Calculations on a neutral vacant oxygen site (Va_O) (next to 2 Ru) in barium tantalum ruthenium oxide (Ba4TaRu3O12) (R-3m) (40-atom simulation cell) with r²SCAN yield an average displacement of first-nearest-neighbor atoms away from the defect site of -0.036 Å and a largest displacement magnitude among host-lattice atoms of 0.250 Å.
Calculations on the Zr-Zn-Al compound Zr4Zn3Al (P4/mmm) with HSE06 yield a DOS within ~0.4 eV of E_F of 0.536 states/eV per atom.